[r2SCAN] FeSi3 (P-1): ΔHf = -0.09 eV per atom